Simulation summary

NdZnSbO (P4/nmm), biaxial ε∥ = -0.75%, (001) plane by DFT (LDA) -> volume 19.0 Å³ per atom
PbAl2TiO6 (R32), pressurized to 6 GPa by CHGNet 0.3.0+D3(BJ) (machine-learned potential) -> volume 9.9 Å³ per atom